Formula & Functional & Calculated E$_{g}$^dir [eV] \\
\hline
luzonite-type In$_{0.25}$Ga$_{0.75}$P & DFT-HSE06 & 2.05 \\